DFT results

Cs<sub>2</sub>InCrI<sub>6</sub> (Fm-3m)
functional: HSE06
remark: not the ground state
theoretical density: 4.489 g/cm^3
average nearest-neighbor distance: 3.119 angstrom
unit cell dimension a: 12.09 angstrom
d<sub>avg</sub> (I site to first-shell neighbours): 2.764 angstrom

BaAgPb<sub>6</sub> (P4/mmm)
functional: LDA
DOS near E<sub>F</sub> (about ±0.2 eV): 0.375 states/eV per atom